Computed values

With HISS, we obtain for a substitutional fluorine impurity (F_O) in an amorphous oxide of Ga and Zn in the atomic ratio 5:1 (at the oxygen site whose three bonds to gallium measured 1.83, 1.86 and 1.93 Å before defect formation) (remark: a learned potential made the glass; not checked against measurements; one site in one model) a reaction energy ΔE for V_O (charge 0) + ½F2 → filled site (charge +1) with EF at the conduction band minimum (negative if favourable) of -3.51 eV and a reaction energy ΔE for V_O (charge +2) + ½F2 → filled site (charge +1) with EF at the conduction band minimum (negative if favourable) of -6.39 eV.
With DD-PBE0, we obtain for F_O in a-In2O3 (at an O site with original In–O bond lengths of 2.05, 2.11, 2.20 and 2.23 Å) (remark: a learned potential made the glass; not checked against measurements; one site in one model) a reaction energy ΔE for V_O (charge 0) + ½F2 → filled site (charge +1) with EF at the conduction band minimum (negative if favourable) of -4.52 eV and a reaction energy ΔE for V_O (charge +2) + ½F2 → filled site (charge +1) with EF at the conduction band minimum (negative if favourable) of -4.82 eV.
With DD-PBE0, we obtain for N on O's site in amorphous In-Ga-Zn oxide (In:Ga:Zn = 4:2:3) (mean over sites) (remark: a learned potential made the glass; not checked against measurements, and a related check on crystals missed; the sites that gave a value needn't be typical) a reaction energy ΔE for V_O (charge +2) + ½N2 → filled site (charge -1) with EF at the conduction band minimum (negative if favourable) of -0.48 eV.
With DFT (r2SCAN), we obtain for F on O's site in amorphous InGaZnO4 (cooled at 270 K/ps) (mean over sites) (remark: a learned potential made the glass; not checked against measurements; the sites that gave a value needn't be typical) a reaction energy ΔE for V_O (charge 0) + ½F2 → filled site (charge +1) with EF at the conduction band minimum (negative if favourable) of -4.76 eV and a reaction energy ΔE for V_O (charge +2) + ½F2 → filled site (charge +1) with EF at the conduction band minimum (negative if favourable) of -4.44 eV.
Calculations on a-InGaZnO (In:Ga:Zn = 3:1:2) with one O atom replaced by F (at the oxygen site whose three bonds to indium measured 2.07, 2.13 and 2.15 Å before defect formation) with HSE06 (relaxed in HSE06) (remark: a learned potential made the glass; not checked against measurements; one site in one model) yield a reaction energy ΔE for V_O (charge 0) + ½F2 → filled site (charge +1) with EF at the conduction band minimum (negative if favourable) of -5.16 eV and a reaction energy ΔE for V_O (charge +2) + ½F2 → filled site (charge +1) with EF at the conduction band minimum (negative if favourable) of -4.20 eV.
With HISS, we obtain for a substitutional chlorine impurity (Cl_O) in an amorphous oxide of Ga and Zn in the atomic ratio 1:5 (site: O, original bonds: O–Ga 1.80 Å, O–Ga 1.82 Å, O–Zn 1.96 Å) (remark: a learned potential made the glass; not checked against measurements; one site in one model) a reaction energy ΔE for V_O (charge 0) + ½Cl2 → filled site (charge +1) with EF at the conduction band minimum (negative if favourable) of -0.26 eV and a reaction energy ΔE for V_O (charge +2) + ½Cl2 → filled site (charge +1) with EF at the conduction band minimum (negative if favourable) of -2.76 eV.
With HISS, we obtain for N on O's site in amorphous In-Ga-Zn oxide (In:Ga:Zn = 1:1:2) (at an O site originally bonded to Zn at 1.97 Å, In at 2.12 Å, In at 2.17 Å, In at 2.30 Å) (remark: a learned potential made the glass; not checked against measurements, and a related check on crystals missed; one site in one model) a reaction energy ΔE for V_O (charge 0) + ½N2 → filled site (charge -1) with EF at the conduction band minimum (negative if favourable) of -0.47 eV and a reaction energy ΔE for V_O (charge +2) + ½N2 → filled site (charge -1) with EF at the conduction band minimum (negative if favourable) of -0.89 eV.
Calculations on a-InGaZnO (In:Ga:Zn = 3:2:1) with one O atom replaced by N (where the host O had one 1.84 Å bond to Ga and two bonds to In of 2.08 and 2.11 Å) with HSE06 (relaxed in HSE06) (remark: a learned potential made the glass; not checked against measurements, and a related check on crystals missed; one site in one model) yield a reaction energy ΔE for V_O (charge 0) + ½N2 → filled site (charge -1) with EF at the conduction band minimum (negative if favourable) of 0.93 eV and a reaction energy ΔE for V_O (charge +2) + ½N2 → filled site (charge -1) with EF at the conduction band minimum (negative if favourable) of 1.53 eV.
Calculations on a-InGaZnO (In:Ga:Zn = 5:1:3) with one O atom replaced by N (O site originally coordinated by two Zn at 1.90 and 2.10 Å and two In at 2.11 and 2.15 Å) with hybrid DFT (HSE06) (remark: a learned potential made the glass; not checked against measurements, and a related check on crystals missed; one site in one model) yield a reaction energy ΔE for V_O (charge 0) + ½N2 → filled site (charge -1) with EF at the conduction band minimum (negative if favourable) of 0.96 eV and a reaction energy ΔE for V_O (charge +2) + ½N2 → filled site (charge -1) with EF at the conduction band minimum (negative if favourable) of 0.87 eV.
Calculations on a-InGaZnO (In:Ga:Zn = 1:4:1) with one O atom replaced by N (site: O, original bonds: O–Ga 1.82 Å, O–Ga 1.83 Å, O–Zn 2.02 Å) with DD-PBE0 (remark: a learned potential made the glass; not checked against measurements, and a related check on crystals missed; one site in one model) yield a reaction energy ΔE for V_O (charge 0) + ½N2 → filled site (charge -1) with EF at the conduction band minimum (negative if favourable) of -0.54 eV and a reaction energy ΔE for V_O (charge +2) + ½N2 → filled site (charge -1) with EF at the conduction band minimum (negative if favourable) of -3.00 eV.
With DD-PBE0, we obtain for a substitutional nitrogen impurity (N_O) in an amorphous oxide of In and Zn in the atomic ratio 1:3 (O site originally coordinated by three Zn at 1.97, 1.99 and 2.06 Å and one In at 2.22 Å) (remark: a learned potential made the glass; not checked against measurements, and a related check on crystals missed; one site in one model) a reaction energy ΔE for V_O (charge 0) + ½N2 → filled site (charge -1) with EF at the conduction band minimum (negative if favourable) of -0.29 eV and a reaction energy ΔE for V_O (charge +2) + ½N2 → filled site (charge -1) with EF at the conduction band minimum (negative if favourable) of -0.43 eV.
Calculations on a-InGaZnO (In:Ga:Zn = 5:1:6) with one O atom replaced by N (parent site O, CN = 3: Ga (1.83 Å), Zn (1.90 Å), In (2.20 Å)) with hybrid DFT (HSE06) (remark: a learned potential made the glass; not checked against measurements, and a related check on crystals missed; one site in one model) yield a reaction energy ΔE for V_O (charge 0) + ½N2 → filled site (charge -1) with EF at the conduction band minimum (negative if favourable) of 1.44 eV and a reaction energy ΔE for V_O (charge +2) + ½N2 → filled site (charge -1) with EF at the conduction band minimum (negative if favourable) of 2.57 eV.
With hybrid DFT (HSE06), we obtain for a substitutional nitrogen impurity (N_O) in an amorphous oxide of In and Zn in the atomic ratio 1:2 (at the oxygen site whose three bonds to zinc measured 1.86, 1.90 and 1.90 Å before defect formation) (remark: a learned potential made the glass; not checked against measurements, and a related check on crystals missed; one site in one model) a reaction energy ΔE for V_O (charge 0) + ½N2 → filled site (charge -1) with EF at the conduction band minimum (negative if favourable) of 1.36 eV and a reaction energy ΔE for V_O (charge +2) + ½N2 → filled site (charge -1) with EF at the conduction band minimum (negative if favourable) of 0.95 eV.
With hybrid DFT (HSE06), we obtain for a-InGaZnO (In:Ga:Zn = 2:1:1) with one O atom replaced by F (O site originally coordinated by Zn (1.94 Å) and three In (2.12, 2.14 and 2.19 Å)) (remark: a learned potential made the glass; not checked against measurements; one site in one model) a reaction energy ΔE for V_O (charge 0) + ½F2 → filled site (charge +1) with EF at the conduction band minimum (negative if favourable) of -4.27 eV and a reaction energy ΔE for V_O (charge +2) + ½F2 → filled site (charge +1) with EF at the conduction band minimum (negative if favourable) of -4.55 eV.
Calculations on a-InGaZnO (In:Ga:Zn = 2:1:3) with one O atom replaced by N (O site originally coordinated by Ga (1.87 Å) and three Zn (1.97, 2.02 and 2.20 Å)) with HSE06 (relaxed in HSE06) (remark: a learned potential made the glass; not checked against measurements, and a related check on crystals missed; one site in one model) yield a reaction energy ΔE for V_O (charge 0) + ½N2 → filled site (charge -1) with EF at the conduction band minimum (negative if favourable) of 0.27 eV and a reaction energy ΔE for V_O (charge +2) + ½N2 → filled site (charge -1) with EF at the conduction band minimum (negative if favourable) of 1.08 eV.
Calculations on F on O's site in amorphous In-Ga-Zn oxide (In:Ga:Zn = 2:1:2) (at an O site originally bonded to Zn at 1.98 Å, In at 2.08 Å, In at 2.09 Å) with hybrid DFT (HSE06) (remark: a learned potential made the glass; not checked against measurements; one site in one model) yield a reaction energy ΔE for V_O (charge 0) + ½F2 → filled site (charge +1) with EF at the conduction band minimum (negative if favourable) of -4.51 eV and a reaction energy ΔE for V_O (charge +2) + ½F2 → filled site (charge +1) with EF at the conduction band minimum (negative if favourable) of -4.31 eV.